When HgTl2ClF (I-4m2) is calculated with WC (remark: doubtful: it includes the strain energy of another functional's geometry), the E_mix (ref. HgTl2F2 and HgTl2Cl2, both I4/mmm) is 90.56 meV atom⁻¹.